First-principles data

Within the study of doping limits (r²SCAN, against HSE06's band edges), TlGaTi4O10 (I4/m) is found to have a p-type Fermi level limit above E_v of 1.92 eV, an n-type Fermi-level pinning position below the conduction band edge of 0.81 eV and a lower of the two doping limits, each measured into the gap from its band edge of 0.81 eV.
Within the study of doping limits (r²SCAN, against HSE06's band edges), Mg2CdZnTe4 (I-4) is found to have a p-type Fermi level limit above E_v of 0.02 eV, an n-type Fermi-level pinning position below the conduction band edge of 0.17 eV and a larger of the n-type and p-type doping limits of 0.17 eV.
Rh4Ir2In3SbS4 (P2) was studied in the study of doping limits (r²SCAN, against HSE06's band edges), where its p-type Fermi level limit above E_v equals -0.50 eV and its n-type Fermi-level pinning position below the conduction band edge equals 0.58 eV.
Within the study of doping limits (r²SCAN, against HSE06's band edges), KCuIn2O4 (P-3m1) is found to have a p-type Fermi level limit above E_v of -0.37 eV and an n-type Fermi-level pinning position below the conduction band edge of 1.05 eV.
Within the study of doping limits (r²SCAN+rVV10, against HSE06's band edges), HgCdTe2 (I-42d) is found to have a p-type Fermi level limit above E_v of -0.29 eV and an n-type Fermi-level pinning position below the conduction band edge of -0.27 eV.
Within the study of doping limits (r²SCAN, against HSE06's band edges), ZnO (Pm-3n) is found to have a p-type Fermi level limit above E_v of 0.00 eV and an n-type Fermi-level pinning position below the conduction band edge of -1.66 eV.
Within the study of doping limits (r²SCAN+rVV10, against HSE06's band edges), Na2Ge2Se5 (Cmcm) is found to have a p-type Fermi level limit above E_v of 0.92 eV, an n-type Fermi-level pinning position below the conduction band edge of 0.85 eV and a larger of the n-type and p-type doping limits of 0.92 eV.
Within the study of doping limits (r²SCAN, against HSE06's band edges), InAsO4 (Pbcn) is found to have a p-type Fermi level limit above E_v of 1.23 eV and an n-type Fermi-level pinning position below the conduction band edge of -0.99 eV.
Within the study of doping limits (r²SCAN+rVV10, against HSE06's band edges), Ge6Ir4Te3Se3 (R-3) is found to have a p-type Fermi level limit above E_v of -0.55 eV and an n-type Fermi-level pinning position below the conduction band edge of 0.66 eV.
Within the study of doping limits (r²SCAN+rVV10, against HSE06's band edges), Zn3BeSe4 (I-42m) is found to have a p-type Fermi level limit above E_v of -0.51 eV and an n-type Fermi-level pinning position below the conduction band edge of 0.46 eV.
Within the study of doping limits (r²SCAN, against HSE06's band edges), chalcopyrite ZnSiSb2 is found to have a p-type Fermi level limit above E_v of -0.28 eV and an n-type Fermi-level pinning position below the conduction band edge of 0.59 eV.
ErAuO2 (R-3m) was studied in the study of doping limits (r²SCAN, against HSE06's band edges), where its p-type Fermi level limit above E_v equals -0.85 eV and its n-type Fermi-level pinning position below the conduction band edge equals 1.71 eV.
Within the study of doping limits (r²SCAN, against HSE06's band edges), Ta12MoO33 (C2) is found to have a p-type Fermi level limit above E_v of 1.53 eV.
Cd4Te3S (I-42m) was studied in the study of doping limits (r²SCAN, against HSE06's band edges), where its p-type Fermi level limit above E_v equals -0.17 eV and its n-type Fermi-level pinning position below the conduction band edge equals -0.60 eV.
NaBa2IO6 (Fm-3m) was studied in the study of doping limits (r²SCAN+rVV10, against HSE06's band edges), where its p-type Fermi level limit above E_v equals 0.73 eV and its n-type Fermi-level pinning position below the conduction band edge equals 0.25 eV.
Within the study of doping limits (r²SCAN, against HSE06's band edges), ScAl3N4 (I-42m) is found to have a p-type Fermi level limit above E_v of 0.88 eV and an n-type Fermi-level pinning position below the conduction band edge of -1.29 eV.
Within the study of doping limits (r²SCAN, against HSE06's band edges), AgAl5S8 (F-43m) is found to have a p-type Fermi level limit above E_v of 0.88 eV, an n-type Fermi-level pinning position below the conduction band edge of 1.00 eV and a lower of the two doping limits, each measured into the gap from its band edge of 0.88 eV.
monoclinic InGaO3 was studied in the study of doping limits (r²SCAN, against HSE06's band edges), where its p-type Fermi level limit above E_v equals 0.82 eV and its n-type Fermi-level pinning position below the conduction band edge equals -1.80 eV.
Within the study of doping limits (r²SCAN+rVV10, against HSE06's band edges), PbO (Pbcm) is found to have a p-type Fermi level limit above E_v of 0.68 eV and an n-type Fermi-level pinning position below the conduction band edge of -0.04 eV.
Within the study of doping limits (r²SCAN, against HSE06's band edges), Y3GaS6 (Cmc21) is found to have a p-type Fermi level limit above E_v of 0.41 eV and an n-type Fermi-level pinning position below the conduction band edge of 0.37 eV.
Within the study of doping limits (r²SCAN, against HSE06's band edges), CdZnBe2Te4 (I-4) is found to have a p-type Fermi level limit above E_v of -0.57 eV, an n-type Fermi-level pinning position below the conduction band edge of 0.96 eV and a larger of the n-type and p-type doping limits of 0.96 eV.
Within the study of doping limits (r²SCAN, against HSE06's band edges), SrInBS4 (I222) is found to have a p-type Fermi level limit above E_v of 0.97 eV, an n-type Fermi-level pinning position below the conduction band edge of 1.17 eV and a larger of the n-type and p-type doping limits of 1.17 eV.
Cu2GeTeSe2 (Cc) was studied in the study of doping limits (r²SCAN+rVV10, against HSE06's band edges), where its p-type Fermi level limit above E_v equals -0.51 eV and its n-type Fermi-level pinning position below the conduction band edge equals 0.28 eV.
AlIrCl6 (P2/c) was studied in the study of doping limits (r²SCAN+rVV10, against HSE06's band edges), where its p-type Fermi level limit above E_v equals -1.16 eV and its n-type Fermi-level pinning position below the conduction band edge equals 0.72 eV.
Within the study of doping limits (r²SCAN+rVV10, against HSE06's band edges), Cd2ZnTeSe2 (P3m1) is found to have a p-type Fermi level limit above E_v of -0.30 eV and an n-type Fermi-level pinning position below the conduction band edge of -0.48 eV.
PbCdS2 (R-3m) was studied in the study of doping limits (r²SCAN+rVV10, against HSE06's band edges), where its p-type Fermi level limit above E_v equals -0.44 eV and its n-type Fermi-level pinning position below the conduction band edge equals 0.38 eV.
Within the study of doping limits (r²SCAN, against HSE06's band edges), ZrNiGe half-Heusler is found to have a p-type Fermi level limit above E_v of -0.36 eV and an n-type Fermi-level pinning position below the conduction band edge of -1.02 eV.
Na2Hg2CdS4 (Pbcn) was studied in the study of doping limits (r²SCAN+rVV10, against HSE06's band edges), where its p-type Fermi level limit above E_v equals 0.57 eV, its n-type Fermi-level pinning position below the conduction band edge equals 0.87 eV and its lower of the two doping limits, each measured into the gap from its band edge equals 0.57 eV.
In4GaAs5 (I-4) was studied in the study of doping limits (r²SCAN+rVV10, against HSE06's band edges), where its p-type Fermi level limit above E_v equals -0.60 eV and its n-type Fermi-level pinning position below the conduction band edge equals -1.01 eV.
Within the study of doping limits (r²SCAN, against HSE06's band edges), Bi2O2(SO4) (C2/c) is found to have a p-type Fermi level limit above E_v of 1.06 eV.
Within the study of doping limits (r²SCAN, against HSE06's band edges), RuAsP (P21/c) is found to have a p-type Fermi level limit above E_v of -0.37 eV and an n-type Fermi-level pinning position below the conduction band edge of -1.07 eV.
Ta2SiTe4 (P21/c) was studied in the study of doping limits (r²SCAN+rVV10, against HSE06's band edges), where its p-type Fermi level limit above E_v equals -1.43 eV and its n-type Fermi-level pinning position below the conduction band edge equals -0.52 eV.